According to LDA on r2SCAN+rVV10 geometries, a zero-bias junction of FE Hf₀.₅Zr₀.₅O₂(001) (Pca2_1) with Ta-terminated TaN(111) on both sides (8 cation planes thick, ordered alloy, rock-salt TaN strained to fit the film, abrupt single-domain model, polarization counted from cubic fluorite, with 1/2 O removed and 1/2 N added for each outermost cation at its top interface, polarized away from the top interface) (remark: not checked against measurements; an electrode reconstructed; an electrode reconstructed in the reference capacitor; includes any change in the interface's reconstruction) has an energy change from the stoichiometric interface (relative to O2 and N2 at 0 K, uncorrected) of 0.81 eV per O replaced.
According to r2SCAN+rVV10, a shorted capacitor of polar (Pca21) HfO2 (001) between Ti-ended TiN(111) electrodes (8 cation planes thick, rock-salt TiN strained to fit the film, abrupt single-domain model, polarization counted from cubic fluorite, with 1/2 O removed and 1/2 N added for each outermost cation at its top interface, polarized away from the top interface) (remark: not checked against measurements; includes any change in the interface's reconstruction) has an energy change from the stoichiometric interface (relative to O2 and N2 at 0 K, uncorrected) of 1.92 eV per O replaced.
At the PBEsol with a finer k-mesh on r2SCAN+rVV10 geometries level, a shorted capacitor of polar (Pca21) HfO2 (001) between W(110) electrodes (8 cation planes thick, bcc W strained to fit the film, abrupt single-domain model, polarization counted from cubic fluorite, with 1/2 O removed and 1/2 N added for each outermost cation at its top interface, polarized toward the top interface) (remark: not checked against measurements; includes any change in the interface's reconstruction) shows an energy change from the stoichiometric interface (relative to O2 and N2 at 0 K, uncorrected) of 2.01 eV per O replaced.
According to LDA on r2SCAN+rVV10 geometries, a ferroelectric o-phase (Pca21) ZrO₂ (001) layer between two grounded W (110) contacts (8 cation planes thick, bcc W strained to fit the film, abrupt single-domain model, polarization counted from cubic fluorite, with 1/2 O removed and 1/2 N added for each outermost cation at its top interface, polarized away from the top interface) (remark: not checked against measurements; includes any change in the interface's reconstruction) has an energy change from the stoichiometric interface (relative to O2 and N2 at 0 K, uncorrected) of 1.92 eV per O replaced.
According to PBEsol on r2SCAN+rVV10 geometries, a polar orthorhombic Hf₀.₅Zr₀.₅O₂(111) thin film (space group Pca2_1) with iridium (111) top and bottom electrodes shorted together (6 cation planes thick, ordered alloy, fcc Ir strained to fit the film, abrupt single-domain model, polarization counted from cubic fluorite, with 1/2 O removed and 1/2 N added for each outermost cation at its top interface, polarized toward the top interface) (remark: not checked against measurements; includes any change in the interface's reconstruction) has an energy change from the stoichiometric interface (relative to O2 and N2 at 0 K, uncorrected) of 2.42 eV per O replaced.
According to PBEsol on r2SCAN+rVV10 geometries, a Pca2_1 Hf₀.₅Zr₀.₅O₂(001) ferroelectric capacitor with RuAl(110) top and bottom electrodes in short circuit (8 cation planes thick, ordered alloy, CsCl-type RuAl strained to fit the film, abrupt single-domain model, polarization counted from cubic fluorite, with 1/2 O removed and 1/2 F added for each outermost cation at its top interface, polarized away from the top interface) (remark: not checked against measurements; includes any change in the interface's reconstruction) has an energy change from the stoichiometric interface (relative to O2 and F2 at 0 K, uncorrected) of 0.29 eV per O replaced.